DFT-r2SCAN run on Σ9 (110) twist grain boundary in fcc Al (remark: this method missed its lab check) finished: GBE = 0.739 J/m², ΔV/A = 0.43 Å
DFT-PBEsol run on Σ3 (552)/(112) ATGB with a [11̄0] tilt axis in bcc-W (remark: the same calculation in r2SCAN missed its lab check) finished: grain boundary formation energy = 2.316 J/m²